DFT results

- In(CH3)3/Cu(100) (clean surface), coverage 0.99 per nm², reacted: split into InCH3 (on Cu) and 2 × CH3 (on Cu), 2 In-C bonds opened: r²SCAN+rVV10 shortest In(adsorbate)-Cu(surface) bond length 2.52 Å, shortest C(adsorbate)-Cu(surface) bond length 2.09 Å